Simulation summary

compound & space group & method & result \\
\hline
Sc$_{2}$Mn$_{3}$Al & C2 & r2SCAN meta-GGA & compression modulus 71 GPa \\
MnCo$_{2}$Ga$_{3}$ & P4/mmm & r2SCAN meta-GGA & E$_{p}$,mid/E$_{p}$,max of the three principal plasma energies 1; α$_{sol}$ (flat surface) 46 %; visible light transmittance of a film 10 nm thick 29 %; −ε$_{1}$/ε$_{2}$ at 633 nm 0.00; reflectance (633 nm) 50 %; polarised reflectance contrast ΔR at 633 nm 3 points \\